Calculated properties

With VASP (HSE06 single points, Freysoldt), we obtain for threefold-coordinated F next to Ti in HfO2 at Δμ(O) = −4 eV a thermal trap depth (1st electron) of 2.46 eV, a structural relaxation energy associated with the first electron of 0.890 eV and an E_binding of 0.0344 eV.